DFT results

1. MgMn2Zn3Se6 (space group P-62m, hexagonal): r²SCAN D(E) averaged from about 0.4 eV below to about 0.4 eV above EF 0.038 states/eV per atom, spin polarization P close to the Fermi level 86.17 %, highest spin moment of any atom 4.429 Bohr magnetons
2. Ti6P2O (space group C2/m, monoclinic): HSE06 D(E) averaged from about 0.4 eV below to about 0.4 eV above EF 0.444 states/eV per atom
3. V15SiAl8C8 (space group P3m1, trigonal): HSE06 D(E) averaged from about 0.4 eV below to about 0.4 eV above EF 0.400 states/eV per atom
4. WCr3 (space group Fm-3m), neutral O interstitial, 32-atom cell: HSE06 (remark: doubtful) D(E) averaged from about 0.4 eV below to about 0.4 eV above EF 0.437 states/eV per atom
5. HfPd8Al2 (space group Immm, orthorhombic), neutral palladium monovacancy (next to 2 Al, 2 Hf and 8 Pd), 33-atom cell: PBEsol D(E) averaged from about 0.4 eV below to about 0.4 eV above EF 0.337 states/eV per atom
6. MoCo2Ni (space group I4/mmm, tetragonal), neutral molybdenum monovacancy, 32-atom cell: vdW-DF-cx D(E) averaged from about 0.4 eV below to about 0.4 eV above EF 1.254 states/eV per atom, spin polarization P close to the Fermi level -22.90 %, total spin magnetic moment of the cell 9.999 Bohr magnetons, highest spin moment of any atom 0.912 Bohr magnetons
7. TiW (space group R3, rhombohedral): r²SCAN D(E) averaged from about 0.4 eV below to about 0.4 eV above EF 0.946 states/eV per atom
8. TiVO4 (space group Pmma, orthorhombic): r²SCAN (remark: doubtful: the average over energy may be far from the value at the Fermi level itself, and can even change the other way) D(E) averaged from about 0.4 eV below to about 0.4 eV above EF 0.226 states/eV per atom